Relaxed structures from a DFT study of Ni on Ge's site at the 90° Shockley partial in Ge (Fd-3m)

They can include metastable forms and reference structures, such as a clean host or a free molecule. Learned potentials proposed many of the starting structures, and made any amorphous part.

The defect in the dipole's cell (Ge575Ni, charge +2), relaxed in r2SCAN:
576
Lattice="19.6666 -19.7399 -0.006 21.9507 19.7399 -0.0039 0 0 16.0607" pbc="T T T"
Ge 17.154 -13.587 0.035
Ge 24.097 -13.557 0.036
Ge 19.472 -12.757 0.028
Ge 26.366 -12.685 0.028
Ge 12.448 -10.3 0.026
Ge 10.137 -6.047 0.046
Ge 34.389 6.93 0.038
Ge 27.416 9.46 -0.001
Ge 29.754 10.29 0.031
Ge 15.829 12.733 0.007
Ge 22.723 12.741 0.033
Ge 18.118 13.543 0.039
Ge 25.034 13.563 0.043
Ge 21.927 -16.859 0.091
Ge 17.242 -16.054 0.066
Ge 7.806 -6.947 0.052
Ge 10.127 -3.523 0.069
Ge 33.189 -2.973 0.105
Ge 5.287 -2.871 0.109
Ge 39.528 -0.434 0.122
Ge 37.106 0.369 0.126
Ge 36.869 2.84 0.066
Ge 9.036 3.033 0.115
Ge 32.019 3.528 0.087
Ge 4.533 3.726 0.097
Ge 32.051 6.051 0.052
Ge 18.028 15.988 0.099
Ge 24.931 16.027 0.084
Ge 20.285 16.855 0.084
Ge 2.585 0.418 0.187
Ge 4.94 -0.411 0.262
Ge 9.487 0.655 0.545
Ge 32.617 -0.624 0.594
Ge 11.863 0.668 1.49
Ge 30.29 -0.663 1.582
Ge 16.447 -0.417 1.767
Ge 18.807 0.408 1.831
Ge 25.708 0.433 1.826
Ge 29.773 -10.218 1.939
Ge 32.088 -7.08 1.936
Ge 25.221 -6.994 1.946
Ge 20.661 -6.169 1.943
Ge 27.52 -6.192 1.925
Ge 27.577 -3.758 1.898
Ge 20.776 -3.703 1.907
Ge 13.733 -3.636 1.898
Ge 29.879 -3.047 1.885
Ge 16.134 -2.869 1.894
Ge 23.108 -2.863 1.9
Ge 23.369 -0.405 1.857
Ge 19.095 2.863 1.893
Ge 26.048 2.881 1.92
Ge 12.303 3.052 1.862
Ge 21.427 3.7 1.905
Ge 28.437 3.668 1.941
Ge 14.615 3.758 1.875
Ge 14.673 6.201 1.918
Ge 21.545 6.164 1.946
Ge 16.973 7.004 1.935
Ge 10.116 7.107 1.938
Ge 12.431 10.245 1.944
Ge 20.642 -13.573 2.042
Ge 15.982 -12.758 2.039
Ge 22.939 -12.742 2.036
Ge 15.963 -10.283 2.005
Ge 22.905 -10.282 1.993
Ge 18.292 -9.464 1.992
Ge 11.288 -9.433 2.038
Ge 25.197 -9.44 1.982
Ge 18.331 -6.996 1.952
Ge 11.307 -6.921 2.041
Ge 34.36 -6.236 2.027
Ge 13.664 -6.123 1.956
Ge 28.528 6.143 1.979
Ge 7.844 6.261 2.047
Ge 23.872 6.993 1.957
Ge 30.916 9.432 2.042
Ge 16.998 9.455 1.972
Ge 23.914 9.46 1.997
Ge 19.298 10.27 1.993
Ge 26.241 10.281 2.009
Ge 19.265 12.725 2.038
Ge 26.223 12.754 2.045
Ge 21.555 13.565 2.041
Ge 18.446 -16.863 2.082
Ge 20.747 -16.034 2.084
Ge 13.656 -13.597 2.055
Ge 6.598 -6.148 2.065
Ge 34.304 -3.804 2.092
Ge 6.519 -3.672 2.102
Ge 36.532 -2.898 2.095
Ge 8.837 -2.77 2.115
Ge 40.679 0.407 2.128
Ge 33.355 2.787 2.115
Ge 5.683 2.896 2.114
Ge 35.681 3.668 2.08
Ge 7.906 3.828 2.111
Ge 30.89 6.925 2.05
Ge 21.449 16.028 2.086
Ge 23.741 16.854 2.096
Ge 1.435 -0.424 2.166
Ge 36.126 -0.449 2.239
Ge 6.055 0.444 2.288
Ge 8.434 -0.326 2.481
Ge 33.755 0.354 2.479
Ge 12.929 -0.314 3.574
Ge 29.256 0.323 3.641
Ge 26.865 -0.413 3.785
Ge 15.327 0.424 3.751
Ge 28.625 -9.44 3.949
Ge 28.63 -7.022 3.936
Ge 30.947 -6.315 3.934
Ge 24.112 -6.149 3.949
Ge 30.947 -3.915 3.908
Ge 17.283 -3.703 3.91
Ge 24.219 -3.687 3.915
Ge 19.642 -2.88 3.911
Ge 26.534 -2.863 3.895
Ge 12.565 -2.766 3.898
Ge 19.916 -0.421 3.855
Ge 22.261 0.424 3.868
Ge 29.631 2.777 3.918
Ge 15.663 2.874 3.878
Ge 22.554 2.88 3.918
Ge 17.981 3.694 3.9
Ge 24.906 3.712 3.927
Ge 11.253 3.935 3.895
Ge 18.088 6.158 3.941
Ge 11.257 6.337 3.935
Ge 13.573 7.04 3.932
Ge 19.485 -12.746 4.046
Ge 26.363 -12.69 4.043
Ge 12.452 -10.291 4.045
Ge 19.454 -10.28 4.006
Ge 26.333 -10.254 3.996
Ge 14.791 -9.458 4.009
Ge 21.766 -9.452 3.996
Ge 14.825 -6.972 3.969
Ge 21.802 -6.988 3.958
Ge 17.177 -6.173 3.955
Ge 25.024 6.178 3.967
Ge 20.403 6.982 3.956
Ge 27.372 6.988 3.984
Ge 20.442 9.443 3.995
Ge 13.577 9.46 3.953
Ge 27.414 9.468 4.019
Ge 15.87 10.266 3.988
Ge 22.751 10.277 4.005
Ge 15.843 12.701 4.032
Ge 22.724 12.743 4.042
Ge 18.116 13.558 4.043
Ge 21.92 -16.86 4.1
Ge 17.275 -16.031 4.09
Ge 17.171 -13.567 4.054
Ge 24.093 -13.56 4.051
Ge 7.806 -6.946 4.07
Ge 10.138 -6.047 4.062
Ge 10.127 -3.523 4.084
Ge 33.17 -3.008 4.11
Ge 5.29 -2.869 4.119
Ge 36.915 2.871 4.1
Ge 9.034 3.031 4.13
Ge 32.073 3.528 4.093
Ge 4.529 3.723 4.109
Ge 32.067 6.048 4.065
Ge 34.402 6.944 4.058
Ge 29.755 10.289 4.051
Ge 25.035 13.566 4.055
Ge 18.016 16.014 4.095
Ge 24.935 16.03 4.095
Ge 20.287 16.857 4.101
Ge 39.618 -0.421 4.172
Ge 2.571 0.416 4.179
Ge 37.262 0.411 4.211
Ge 4.932 -0.409 4.262
Ge 32.719 -0.634 4.568
Ge 9.486 0.654 4.56
Ge 11.861 0.668 5.507
Ge 30.352 -0.645 5.556
Ge 16.446 -0.417 5.788
Ge 25.759 0.425 5.816
Ge 27.531 -6.178 5.939
Ge 20.778 -3.701 5.925
Ge 27.597 -3.738 5.908
Ge 13.733 -3.635 5.916
Ge 29.91 -3.03 5.897
Ge 16.135 -2.869 5.912
Ge 23.11 -2.86 5.918
Ge 23.402 -0.405 5.863
Ge 18.805 0.41 5.858
Ge 19.092 2.866 5.911
Ge 26.069 2.876 5.924
Ge 12.301 3.051 5.879
Ge 28.467 3.649 5.927
Ge 21.423 3.701 5.926
Ge 14.613 3.759 5.895
Ge 14.673 6.202 5.94
Ge 15.966 -10.279 6.022
Ge 22.911 -10.275 6.01
Ge 29.772 -10.22 5.955
Ge 18.295 -9.461 6.01
Ge 25.203 -9.432 5.999
Ge 32.089 -7.082 5.952
Ge 18.334 -6.993 5.97
Ge 25.23 -6.984 5.962
Ge 20.663 -6.166 5.962
Ge 34.368 -6.248 6.038
Ge 13.665 -6.122 5.973
Ge 28.539 6.131 5.981
Ge 21.542 6.164 5.964
Ge 16.976 6.997 5.955
Ge 23.868 6.996 5.975
Ge 10.115 7.105 5.954
Ge 17.004 9.443 5.992
Ge 23.912 9.464 6.012
Ge 12.431 10.244 5.96
Ge 19.3 10.272 6.002
Ge 26.238 10.286 6.027
Ge 19.271 12.728 6.039
Ge 18.469 -16.854 6.106
Ge 20.764 -16.025 6.104
Ge 13.663 -13.595 6.074
Ge 20.652 -13.565 6.061
Ge 15.988 -12.754 6.058
Ge 22.947 -12.735 6.053
Ge 11.289 -9.431 6.056
Ge 11.307 -6.919 6.059
Ge 6.594 -6.142 6.078
Ge 34.307 -3.819 6.093
Ge 6.517 -3.666 6.117
Ge 36.536 -2.902 6.103
Ge 8.836 -2.768 6.13
Ge 33.376 2.766 6.136
Ge 5.677 2.896 6.129
Ge 35.695 3.669 6.104
Ge 7.902 3.826 6.125
Ge 7.842 6.259 6.063
Ge 30.901 6.912 6.064
Ge 30.921 9.426 6.06
Ge 26.221 12.759 6.061
Ge 21.563 13.562 6.054
Ge 21.461 16.022 6.094
Ge 23.751 16.853 6.109
Ge 1.484 -0.421 6.189
Ge 40.759 0.423 6.16
Ge 36.18 -0.447 6.253
Ge 6.043 0.442 6.299
Ge 8.427 -0.325 6.493
Ge 33.807 0.329 6.494
Ge 12.924 -0.314 7.59
Ge 29.299 0.342 7.639
Ge 26.904 -0.407 7.793
Ge 15.321 0.423 7.767
Ge 30.952 -6.306 7.949
Ge 30.967 -3.906 7.926
Ge 17.286 -3.702 7.928
Ge 24.233 -3.68 7.929
Ge 19.647 -2.877 7.929
Ge 26.553 -2.852 7.909
Ge 12.562 -2.766 7.913
Ge 19.941 -0.42 7.872
Ge 22.301 0.42 7.885
Ge 29.643 2.789 7.925
Ge 15.663 2.871 7.894
Ge 22.565 2.879 7.93
Ge 17.98 3.694 7.92
Ge 24.92 3.704 7.935
Ge 11.252 3.938 7.911
Ge 19.459 -10.278 8.023
Ge 26.337 -10.248 8.012
Ge 14.791 -9.46 8.026
Ge 21.771 -9.448 8.013
Ge 28.628 -9.433 7.965
Ge 14.825 -6.973 7.986
Ge 21.81 -6.983 7.975
Ge 28.637 -7.014 7.951
Ge 17.178 -6.172 7.972
Ge 24.121 -6.142 7.966
Ge 18.089 6.156 7.962
Ge 25.028 6.173 7.978
Ge 11.256 6.342 7.952
Ge 20.401 6.985 7.971
Ge 27.377 6.978 7.99
Ge 13.571 7.05 7.953
Ge 20.442 9.447 8.009
Ge 13.575 9.475 7.976
Ge 27.415 9.462 8.028
Ge 15.874 10.266 8.004
Ge 22.751 10.278 8.022
Ge 15.854 12.7 8.044
Ge 18.13 13.548 8.049
Ge 21.926 -16.857 8.123
Ge 17.285 -16.03 8.111
Ge 17.177 -13.567 8.071
Ge 24.096 -13.556 8.069
Ge 19.489 -12.743 8.064
Ge 26.366 -12.685 8.06
Ge 12.453 -10.294 8.062
Ge 7.803 -6.94 8.081
Ge 10.136 -6.044 8.077
Ge 10.125 -3.521 8.1
Ge 33.203 -3.039 8.122
Ge 5.29 -2.868 8.139
Ge 36.928 2.862 8.12
Ge 9.032 3.035 8.146
Ge 32.089 3.494 8.12
Ge 4.533 3.727 8.129
Ge 32.075 6.031 8.086
Ge 34.403 6.938 8.076
Ge 29.752 10.298 8.057
Ge 22.725 12.742 8.06
Ge 25.035 13.567 8.073
Ge 18.042 15.997 8.086
Ge 24.934 16.03 8.114
Ge 20.306 16.852 8.106
Ge 39.669 -0.424 8.172
Ge 2.59 0.42 8.211
Ge 37.335 0.411 8.198
Ge 4.943 -0.407 8.289
Ge 32.783 -0.663 8.582
Ge 9.479 0.655 8.575
Ge 11.856 0.667 9.521
Ge 30.413 -0.613 9.559
Ge 16.445 -0.417 9.798
Ge 20.788 -3.7 9.941
Ge 27.617 -3.721 9.924
Ge 13.732 -3.635 9.93
Ge 29.926 -2.983 9.901
Ge 16.133 -2.869 9.926
Ge 23.126 -2.857 9.936
Ge 23.446 -0.404 9.888
Ge 18.805 0.409 9.864
Ge 25.826 0.419 9.852
Ge 19.096 2.865 9.924
Ge 26.075 2.876 9.937
Ge 12.3 3.05 9.893
Ge 28.465 3.648 9.938
Ge 21.428 3.703 9.937
Ge 14.612 3.757 9.908
Ge 15.96 -10.292 10.038
Ge 22.917 -10.271 10.027
Ge 29.778 -10.204 9.973
Ge 18.291 -9.468 10.025
Ge 25.21 -9.423 10.015
Ge 18.333 -6.997 9.985
Ge 25.243 -6.974 9.979
Ge 32.094 -7.042 9.98
Ge 20.665 -6.167 9.977
Ge 27.545 -6.161 9.955
Ge 13.664 -6.122 9.988
Ge 28.537 6.131 9.993
Ge 14.674 6.199 9.953
Ge 21.544 6.167 9.977
Ge 16.975 6.999 9.972
Ge 23.872 6.994 9.987
Ge 10.118 7.117 9.972
Ge 17.002 9.448 10.013
Ge 23.913 9.461 10.027
Ge 12.431 10.272 9.984
Ge 19.3 10.269 10.018
Ge 26.24 10.281 10.04
Ge 18.465 -16.861 10.13
Ge 20.761 -16.026 10.125
Ge 13.649 -13.63 10.088
Ge 20.652 -13.565 10.079
Ge 15.977 -12.774 10.074
Ge 22.949 -12.731 10.071
Ge 11.288 -9.429 10.069
Ge 11.306 -6.918 10.073
Ge 34.385 -6.253 10.055
Ge 6.595 -6.145 10.095
Ge 34.341 -3.824 10.117
Ge 6.516 -3.669 10.135
Ge 36.581 -2.928 10.089
Ge 8.834 -2.768 10.147
Ge 5.684 2.9 10.148
Ge 35.676 3.616 10.126
Ge 7.907 3.833 10.143
Ge 7.847 6.268 10.08
Ge 30.891 6.936 10.057
Ge 30.915 9.441 10.063
Ge 19.271 12.722 10.055
Ge 26.221 12.755 10.076
Ge 21.562 13.56 10.071
Ge 21.459 16.019 10.113
Ge 23.748 16.854 10.128
Ge 36.276 -0.48 10.212
Ge 1.483 -0.42 10.215
Ge 40.756 0.416 10.19
Ge 33.359 2.67 10.183
Ge 6.049 0.446 10.324
Ge 8.429 -0.325 10.514
Ge 33.903 0.167 10.54
Ge 12.925 -0.314 11.603
Ge 29.449 0.336 11.716
Ge 26.998 -0.414 11.835
Ge 15.323 0.423 11.779
Ge 17.285 -3.704 11.94
Ge 24.248 -3.677 11.948
Ge 31.078 -3.685 11.946
Ge 19.644 -2.879 11.939
Ge 12.562 -2.766 11.928
Ge 26.577 -2.85 11.934
Ge 19.931 -0.421 11.876
Ge 22.285 0.422 11.88
Ge 29.638 2.804 11.94
Ge 15.664 2.871 11.908
Ge 22.565 2.879 11.942
Ge 17.982 3.694 11.932
Ge 24.922 3.705 11.947
Ge 11.253 3.937 11.926
Ge 19.453 -10.285 12.038
Ge 26.364 -10.214 12.027
Ge 14.789 -9.462 12.04
Ge 21.767 -9.45 12.028
Ge 28.661 -9.376 11.98
Ge 14.825 -6.974 12
Ge 21.811 -6.984 11.99
Ge 28.694 -6.934 11.968
Ge 17.176 -6.174 11.985
Ge 31.014 -6.151 11.971
Ge 24.125 -6.14 11.981
Ge 18.09 6.156 11.976
Ge 25.029 6.173 11.992
Ge 11.257 6.34 11.966
Ge 13.572 7.044 11.963
Ge 20.402 6.987 11.987
Ge 27.379 6.976 12.006
Ge 20.441 9.449 12.027
Ge 13.577 9.466 11.984
Ge 27.415 9.459 12.044
Ge 15.87 10.27 12.025
Ge 22.751 10.277 12.038
Ge 21.933 -16.853 12.14
Ge 17.258 -16.051 12.131
Ge 17.162 -13.586 12.088
Ge 24.109 -13.542 12.084
Ge 19.478 -12.752 12.08
Ge 26.38 -12.661 12.075
Ge 12.453 -10.293 12.074
Ge 7.804 -6.946 12.098
Ge 10.136 -6.046 12.093
Ge 10.125 -3.522 12.115
Ge 33.33 -2.72 12.059
Ge 36.901 2.812 12.142
Ge 32.041 3.573 12.078
Ge 4.54 3.736 12.144
Ge 32.062 6.082 12.068
Ge 34.398 6.941 12.081
Ge 29.754 10.291 12.075
Ge 15.843 12.709 12.077
Ge 22.723 12.741 12.077
Ge 18.128 13.535 12.068
Ge 25.034 13.564 12.089
Ge 18.036 15.977 12.104
Ge 24.931 16.028 12.131
Ge 20.299 16.843 12.128
Ge 5.287 -2.869 12.156
Ge 39.66 -0.436 12.205
Ge 2.584 0.421 12.237
Ge 9.035 3.033 12.162
Ge 4.939 -0.408 12.308
Ge 37.303 0.354 12.251
Ge 9.484 0.655 12.592
Ni 34.169 -0.628 12.703
Ge 11.86 0.668 13.536
Ge 30.391 -0.478 13.83
Ge 16.446 -0.418 13.811
Ge 25.779 0.419 13.828
Ge 27.662 -3.69 13.949
Ge 13.732 -3.636 13.944
Ge 16.133 -2.869 13.939
Ge 23.112 -2.862 13.943
Ge 23.412 -0.407 13.878
Ge 18.806 0.409 13.875
Ge 19.096 2.864 13.937
Ge 12.302 3.05 13.908
Ge 21.428 3.702 13.949
Ge 14.614 3.757 13.922
Ge 22.92 -10.268 14.039
Ge 29.778 -10.205 13.982
Ge 18.279 -9.481 14.038
Ge 25.215 -9.415 14.028
Ge 18.325 -7.007 13.998
Ge 25.253 -6.962 13.992
Ge 32.091 -7.05 13.973
Ge 20.657 -6.174 13.989
Ge 13.664 -6.123 14.002
Ge 27.559 -6.137 13.973
Ge 20.778 -3.706 13.951
Ge 29.983 -2.912 13.968
Ge 26.07 2.872 13.952
Ge 28.464 3.645 13.964
Ge 28.537 6.127 14.012
Ge 14.675 6.199 13.967
Ge 21.545 6.166 13.992
Ge 16.976 6.999 13.987
Ge 23.873 6.993 14.002
Ge 10.118 7.116 13.982
Ge 17.001 9.448 14.028
Ge 23.913 9.461 14.042
Ge 12.431 10.266 13.981
Ge 19.298 10.274 14.039
Ge 18.464 -16.866 14.139
Ge 20.759 -16.027 14.137
Ge 20.652 -13.566 14.091
Ge 15.946 -12.801 14.085
Ge 22.949 -12.729 14.083
Ge 15.945 -10.312 14.051
Ge 11.287 -9.432 14.083
Ge 11.306 -6.92 14.087
Ge 34.348 -6.184 14.056
Ge 6.595 -6.147 14.111
Ge 6.516 -3.671 14.149
Ge 34.314 -3.718 14.104
Ge 36.604 -2.949 14.132
Ge 33.177 2.72 14.118
Ge 35.585 3.557 14.116
Ge 35.558 6.07 14.092
Ge 7.847 6.267 14.093
Ge 30.895 6.92 14.084
Ge 30.917 9.429 14.084
Ge 26.241 10.28 14.055
Ge 19.266 12.73 14.082
Ge 26.221 12.754 14.091
Ge 21.56 13.559 14.091
Ge 21.451 16.017 14.134
Ge 23.741 16.851 14.146
Ge 8.834 -2.769 14.162
Ge 36.029 -0.565 14.165
Ge 1.469 -0.424 14.239
Ge 40.732 0.41 14.218
Ge 5.685 2.899 14.162
Ge 7.907 3.832 14.157
Ge 32.781 0.227 14.315
Ge 6.051 0.444 14.339
Ge 8.431 -0.326 14.529
Ge 12.927 -0.315 15.618
Ge 15.325 0.422 15.794
Ge 29.135 0.357 15.78
Ge 26.538 -2.865 15.941
Ge 12.563 -2.766 15.943
Ge 19.93 -0.423 15.889
Ge 26.793 -0.414 15.868
Ge 22.284 0.421 15.893
Ge 15.665 2.871 15.922
Ge 17.983 3.692 15.946
Ge 11.254 3.939 15.939
Ge 19.449 -10.29 16.05
Ge 26.338 -10.247 16.04
Ge 21.762 -9.457 16.039
Ge 28.629 -9.432 15.994
Ge 14.822 -6.977 16.013
Ge 21.802 -6.992 16.001
Ge 28.638 -7.011 15.982
Ge 30.953 -6.304 15.979
Ge 17.175 -6.175 15.999
Ge 24.113 -6.15 15.992
Ge 30.977 -3.901 15.971
Ge 17.283 -3.705 15.953
Ge 24.222 -3.691 15.956
Ge 19.643 -2.88 15.953
Ge 29.58 2.791 16.002
Ge 22.561 2.878 15.957
Ge 24.917 3.705 15.962
Ge 18.091 6.155 15.99
Ge 25.028 6.173 16.007
Ge 11.257 6.343 15.978
Ge 13.572 7.049 15.974
Ge 20.403 6.985 16.002
Ge 27.378 6.977 16.023
Ge 20.442 9.448 16.043
Ge 13.574 9.473 15.993
Ge 15.862 10.288 16.026
Ge 14.785 -9.465 16.053
Ge 22.752 10.276 16.054
